[r²SCAN+D3(BJ)-ATM] TaNb2Mo5 (space group No. 139), neutral hydrogen in an interstitial position (H_i), 32-atom host supercell: density of states within about 0.4 eV of the Fermi level = 0.509 states/eV per atom
[r2SCAN meta-GGA] CoGa4Al (space group No. 140), neutral cobalt vacancy (V_Co), 24-atom host supercell: density of states within about 0.4 eV of the Fermi level = 0.340 states/eV per atom
[r2SCAN meta-GGA] A15 Nb3Pt, lithium-on-niobium substitution (Li_Nb), 1/24 substitution: density of states within about 0.4 eV of the Fermi level = 0.901 states/eV per atom
[BEEF-vdW] LaPd4Hg (space group No. 216): density of states within about 0.4 eV of the Fermi level = 0.446 states/eV per atom
[PBEsol+D3(BJ)] CaSb3 (space group No. 12), neutral antimony vacancy (V_Sb) (5-fold site), 32-atom host supercell: density of states within about 0.4 eV of the Fermi level = 0.271 states/eV per atom
[r²SCAN+rVV10] ordered Hf0.5Ti0.5NiSi (space group No. 38): density of states within about 0.4 eV of the Fermi level = 0.595 states/eV per atom
[r2SCAN meta-GGA] Heusler FeCo2Ge (space group No. 225), silicon-on-cobalt substitution (Si_Co), 1/16 substitution: density of states within about 0.4 eV of the Fermi level = 0.452 states/eV per atom, spin polarisation near the Fermi level = -38.17 %, net spin moment of the cell = 47.72 μB, largest spin moment on one atom = 3.187 μB
[r2SCAN meta-GGA] ordered IrGa0.75Al0.25 (space group No. 123), neutral iridium-on-aluminum antisite defect (Ir_Al), 32-atom host supercell: density of states within about 0.4 eV of the Fermi level = 0.389 states/eV per atom
[HISS] Ni4AlGe (space group No. 26): density of states within about 0.4 eV of the Fermi level = 0.260 states/eV per atom
[DFT-LDA] SrCa2Zn2 (space group P4/mbm), Cd substituting for Ca, 25% Cd: density of states within about 0.4 eV of the Fermi level = 0.695 states/eV per atom
[HSE06 hybrid DFT] Ta3Nb4N7 (space group No. 38), hafnium-on-niobium substitution (Hf_Nb) (site 4 of 4), 12.5% Hf-doped: density of states within about 0.4 eV of the Fermi level = 0.155 states/eV per atom
[DFT (PBEsol)] Sc5SiTe4 (space group No. 87): density of states within about 0.4 eV of the Fermi level = 0.544 states/eV per atom
[HSE06 hybrid DFT] Y6RhIn2 (space group P-62m), neutral In-on-Y antisite (14-fold site), 27-atom cell: density of states within about 0.4 eV of the Fermi level = 0.844 states/eV per atom
[r²SCAN+rVV10] L12 Ni3Fe (space group Pm-3m), Al substituting for Ni, 1 in 24: density of states within about 0.4 eV of the Fermi level = 0.634 states/eV per atom, spin polarisation near the Fermi level = -55.87 %, largest spin moment on one atom = 3.198 μB
[DFT (PBEsol)] RuNiGe4 (space group No. 69), neutral germanium vacancy (V_Ge), 24-atom host supercell: density of states within about 0.4 eV of the Fermi level = 0.438 states/eV per atom
[GFN1-xTB (tight binding)] Si5C (space group No. 10), gallium-on-silicon substitution (Ga_Si) (site 3 of 5), 1/20 substitution (remark: doubtful: it relaxed to a cell whose proportions differ from the given one's by over 8%): density of states within about 0.4 eV of the Fermi level = 0.251 states/eV per atom
[r2SCAN meta-GGA] SrRh2Sn2 (space group No. 129), neutral strontium vacancy (V_Sr), 30-atom host supercell: density of states within about 0.4 eV of the Fermi level = 0.516 states/eV per atom
[r²SCAN-L] CsCl-type PdIn, platinum-on-palladium substitution (Pt_Pd), 1/16 substitution: density of states within about 0.4 eV of the Fermi level = 0.341 states/eV per atom
[rVV10] TiSn3S8 (space group C2/m) (remark: doubtful: it relaxed to a cell whose proportions differ from the given one's by over 8%): density of states within about 0.4 eV of the Fermi level = 0.197 states/eV per atom
[DFT (PBEsol)] ScNb2Rh9 (space group No. 123), platinum-on-rhodium substitution (Pt_Rh) (site 4 of 4), 11.1% Pt-doped: density of states within about 0.4 eV of the Fermi level = 0.725 states/eV per atom
[HSE12s] Ba2Sr2Cu (space group No. 123), neutral strontium-on-barium antisite defect (Sr_Ba) (14-fold site), 30-atom host supercell: density of states within about 0.4 eV of the Fermi level = 0.982 states/eV per atom
[HSE06 hybrid DFT] HfNbCN (space group P3m1), neutral C vacancy (next to 6 Nb), 32-atom cell: density of states within about 0.4 eV of the Fermi level = 0.295 states/eV per atom
[DFT (PBEsol)] La2Zn2In (space group No. 127), neutral lanthanum-on-indium antisite defect (La_In), 30-atom host supercell: density of states within about 0.4 eV of the Fermi level = 0.870 states/eV per atom
[r2SCAN meta-GGA] SmPtSn (space group No. 189): density of states within about 0.4 eV of the Fermi level = 1.054 states/eV per atom, spin polarisation near the Fermi level = 63.03 %, largest spin moment on one atom = 5.493 μB
[DFT (PBEsol)] Ag2CuSn (space group Pmmn), In substituting for Sn, 12.5% In: density of states within about 0.4 eV of the Fermi level = 0.272 states/eV per atom
[OFR2] Ti2Pt2S3Se5 (space group Pm): density of states within about 0.4 eV of the Fermi level = 0.234 states/eV per atom
[r2SCAN meta-GGA] SrIrGaO6 (space group No. 149), lead-on-gallium substitution (Pb_Ga), 1/6 substitution: density of states within about 0.4 eV of the Fermi level = 0.647 states/eV per atom
[HSE06 hybrid DFT] Pd8In2Bi (space group No. 65): density of states within about 0.4 eV of the Fermi level = 0.216 states/eV per atom
[r²SCAN+SOC] MgPt3 (space group No. 65): density of states within about 0.4 eV of the Fermi level = 0.626 states/eV per atom
[DFT (PBEsol)] MnAl (space group Pm-3m), Mg substituting for Mn, 1 in 16: density of states within about 0.4 eV of the Fermi level = 0.902 states/eV per atom, spin polarisation near the Fermi level = -69.33 %, largest spin moment on one atom = 2.494 μB
[HSE06 hybrid DFT] Nb4AuZnC2 (space group No. 187), neutral niobium-on-gold antisite defect (Nb_Au), 32-atom host supercell: density of states within about 0.4 eV of the Fermi level = 0.442 states/eV per atom
[rev-vdW-DF2] Hf4GaSnN2 (space group P-6m2), Nb substituting for Hf (site 2 of 2), 1 in 16: density of states within about 0.4 eV of the Fermi level = 0.375 states/eV per atom